Calculated properties

We ran r²SCAN+rVV10 on the reaction Al(CH3)2* → AlCH3* + CH3* (decomposition of an adsorbed fragment; the group's CH3 moves to a surface Ge atom that is three or more bonds from its site, and its Al atom bonds to a surface Ge atom that is bonded to its site) at neighbouring atoms of two dimers in one row (Ge-Al(CH3)2 and Ge-CH3) on Ge(001)-(2×1), bare except at the reaction site (2.56 nm² surface cell) (remark: the surface rearranged as it relaxed) and found that its zero-point vibrational energy correction to Ea, relative to an intermediate is -0.03 eV.